Q: What does ωB97X-D3(BJ) give for the homogeneous gas-phase addition reaction Ta((CH<sub>3</sub>)<sub>3</sub>CN)(N(CH<sub>3</sub>)<sub>2</sub>)3 + BCl<sub>3</sub> → Ta(BCl<sub>2</sub>NC(CH<sub>3</sub>)<sub>3</sub>)(N(CH<sub>3</sub>)<sub>2</sub>)3Cl?
A: The Hirshfeld charge on the Ta in the first reactant is 0.67 e, the B-Cl distance (reacting bond in the second reactant) is 1.74 Å, the B-Cl Mayer bond order (reacting bond in the second reactant) is 1.33 and the Hirshfeld charge on the B in the second reactant is 0.16 e.

Q: What does ωB97X-D3(BJ) give for the gas-phase oxidative addition TaHCp2 + Cl2 → TaHCp2Cl2?
A: The Hirshfeld charge on the Ta in the first reactant is 0.24 e, the Cl-Cl distance (reacting bond in the second reactant) is 1.98 Å, the Cl-Cl Mayer bond order (reacting bond in the second reactant) is 1.10 and the Hirshfeld charge on the Cl at the reaction site in the second reactant is 0 e.